Task: estimate the rev-vdW-DF2 result for the reaction Al(CH<sub>3</sub>)<sub>2</sub>Cl* → Al(CH<sub>3</sub>)Cl* + CH<sub>3</sub>* on the Al/Ni termination of NiAl(110) precovered by PF<sub>3</sub> at 3.2 per nm² (surface cell area 0.94 nm²).
Answer: breaking Al-C bond distance at the TS 2.80 angstrom, absolute value of the transition-state imaginary frequency, frozen slab 51 1/cm, net Bader charge of the adsorbate at the transition state 0.11 e and E<sub>ZPE</sub>(TS) − E<sub>ZPE</sub>(IS) -0.02 eV

Q: What does rev-vdW-DF2 give for the reaction Al(CH3CH(CH2)CH3)2Cl* → Al(CH3CH(CH2)CH3)Cl* + CH3CH(CH2)CH3* on Al/Cu-terminated θ-CuAl2(101)?
A: The breaking Al-C bond distance at the TS is 2.48 angstrom, the absolute value of the transition-state imaginary frequency, frozen slab is 91 1/cm, the net Bader charge of the adsorbate at the transition state is -0.26 e and the E<sub>ZPE</sub>(TS) − E<sub>ZPE</sub>(IS) is -0.01 eV.

Q: What does rev-vdW-DF2 give for the reaction Al(CH3CH(CH2)CH3)2(dmap)* → Al(CH3CH(CH2)CH3)(dmap)* + CH3CH(CH2)CH3* on Al/Cu-terminated η2-CuAl(001) (axes b < c < a) (dmap: 1-dimethylamino-2-propoxide)?
A: The breaking Al-C bond distance at the TS is 2.86 angstrom, the absolute value of the transition-state imaginary frequency, frozen slab is 77 1/cm, the net Bader charge of the adsorbate at the transition state is -0.58 e and the E<sub>ZPE</sub>(TS) − E<sub>ZPE</sub>(IS) is 0.00 eV.

Task: estimate the rev-vdW-DF2 result for the decomposition of Al(C<sub>2</sub>H<sub>5</sub>)<sub>3</sub>* to Al(C<sub>2</sub>H<sub>5</sub>)<sub>2</sub>* + C<sub>2</sub>H<sub>5</sub>* on Al-terminated Al<sub>3</sub>Ti(110) with an overlayer of 17.1 Al atoms nm⁻² (surface cell area 1.4 nm²) (remark: the surface itself rearranges).
Answer: breaking Al-C bond distance at the TS 3.08 angstrom, absolute value of the transition-state imaginary frequency, frozen slab 41 1/cm, net Bader charge of the adsorbate at the transition state -0.33 e and E<sub>ZPE</sub>(TS) − E<sub>ZPE</sub>(IS) 0.01 eV